{"compound": "TiVSnC", "space_group": "P-3m1", "method": "Ziman's formula (on r²SCAN's electron-phonon coupling, with PBEsol's spin-orbit correction)", "relative increase in electron-phonon resistivity with temperature at 300 K in r²SCAN (spin-orbit correction included, if any) [% per K]": 0.417}
{"compound": "orthorhombic HfNb2C2", "space_group": "Immm", "method": "Ziman's formula (on r²SCAN's electron-phonon coupling, with PBEsol's spin-orbit correction)", "relative increase in electron-phonon resistivity with temperature at 300 K in r²SCAN (spin-orbit correction included, if any) [% per K]": 0.439}
{"compound": "HfZr2N", "space_group": "Cmc21", "method": "Ziman's formula (on r²SCAN's electron-phonon coupling, with PBEsol's spin-orbit correction)", "relative increase in electron-phonon resistivity with temperature at 300 K in r²SCAN (spin-orbit correction included, if any) [% per K]": 0.386}
{"compound": "orthorhombic Ta6W5Ir", "space_group": "Immm", "method": "Ziman's formula (on r²SCAN's electron-phonon coupling, with PBEsol's spin-orbit correction)", "relative increase in electron-phonon resistivity with temperature at 300 K in r²SCAN (spin-orbit correction included, if any) [% per K]": 0.363}
{"compound": "orthorhombic YPtGe", "space_group": "Pnma", "method": "Ziman's formula (on r²SCAN's electron-phonon coupling, with PBEsol's spin-orbit correction)", "relative increase in electron-phonon resistivity with temperature at 300 K in r²SCAN (spin-orbit correction included, if any) [% per K]": 0.350}
{"compound": "tetragonal La5SnTe4", "space_group": "I4/m", "method": "Ziman's formula (on r²SCAN's electron-phonon coupling, with PBEsol's spin-orbit correction)", "relative increase in electron-phonon resistivity with temperature at 300 K in r²SCAN (spin-orbit correction included, if any) [% per K]": 0.345}
{"compound": "A15 V3Sb", "method": "Ziman's formula (on r²SCAN's electron-phonon coupling, with PBEsol's spin-orbit correction)", "relative increase in electron-phonon resistivity with temperature at 300 K in r²SCAN (spin-orbit correction included, if any) [% per K]": 0.391}
{"compound": "tetragonal Sc3Bi2Te", "space_group": "I4/mmm", "method": "Ziman's formula (on r²SCAN's electron-phonon coupling, with PBEsol's spin-orbit correction)", "relative increase in electron-phonon resistivity with temperature at 300 K in r²SCAN (spin-orbit correction included, if any) [% per K]": 0.356}